Calculations on V₂WFe₄Ga (space group Pmmm) with DFT (r2SCAN) (remark: doubtful) yield an E_f of 0.02 eV/atom. With r2SCAN+D3(BJ)-ATM+SOC, we obtain for MgZn3Se3Te (space group R3m) (remark: doubtful: it includes the strain energy of another functional's geometry) an E_f of -0.88 eV/atom. With hybrid DFT (HSE06), we obtain for MgNb₂Rh₃ (space group P4/mmm) (remark: doubtful: it includes the strain energy of another functional's geometry) an E_f of -0.59 eV/atom. Calculations on HfTaFe₂Ga₁₀ (space group I4/mmm) with rSCAN (remark: doubtful: it includes the strain energy of another functional's geometry) yield an E_f of -0.16 eV/atom. With DFT (r2SCAN), we obtain for FrCsTeCl₆ (space group F-43m) an E_f of -1.51 eV/atom. With hybrid DFT (HSE06), we obtain for MnFe₅Ni₄ (space group P4mm) (remark: doubtful: it includes the strain energy of another functional's geometry) an E_f of -0.03 eV/atom. Calculations on ScInN₂ (space group Pmma) with DFT (r2SCAN) yield an E_f of -1.03 eV/atom. With PET-OMat-S (machine-learned potential), we obtain for MnFe₂Ni (space group P-6m2) an E_f of 0.03 eV/atom. With DFT (r2SCAN), we obtain for BaMg₆Ag₄ (space group P-6m2) an E_f of -0.17 eV/atom. With DFT (r2SCAN), we obtain for IrRuPtNiSi₄ (space group Ima2) an E_f of -0.52 eV/atom. With hybrid DFT (HSE06), we obtain for Sc5Zn4Al (space group P4/mmm) (remark: doubtful: it includes the strain energy of another functional's geometry) an E_f of -0.43 eV/atom. With DFT (r2SCAN), we obtain for La₅Ag₄Cu (space group P4/mmm) an E_f of -0.23 eV/atom. With DFT-PBEsol, we obtain for TaPt₂Se₃Te₃ (space group Cm) an E_f of -0.36 eV/atom. With DFT-PBEsol, we obtain for BaZn₂Al (space group R-3m) an E_f of -0.18 eV/atom. Calculations on RbLiZnTeS (space group C222₁) with MACE-MPA-0 (machine-learned potential) yield an E_f of -0.99 eV/atom. Calculations on ZrGa2Al3 (space group C2/c) with DFT (r2SCAN) yield an E_f of -0.29 eV/atom. Calculations on AgAl₃ (space group P4/nmm) with hybrid DFT (HSE06) (remark: doubtful: it includes the strain energy of another functional's geometry) yield an E_f of 0.00 eV/atom. Calculations on MoRuGe4 (space group P21/m) with DFT-PBEsol yield an E_f of -0.19 eV/atom. Calculations on Cu₄Cd₂HfSnS₈ (space group Amm2) with MACE-MPA-0 (machine-learned potential) yield an E_f of -0.59 eV/atom. Calculations on Mg₃Ni₂PdGa₃ (space group P-6) with r2SCAN-L yield an E_f of -0.36 eV/atom. With DFT-PBEsol, we obtain for MnCo₃ (space group P-6m2) (remark: doubtful) an E_f of 0.01 eV/atom. Calculations on Zr2TiV6Mn3 (space group Immm) with DFT (r2SCAN) yield an E_f of 0.06 eV/atom. Calculations on Hf4Zr2S3 (space group P-1) with N12 yield an E_f of -1.03 eV/atom. Calculations on As2OS2 (space group P1) with r2SCAN+D3(BJ) yield an E_f of -0.53 eV/atom.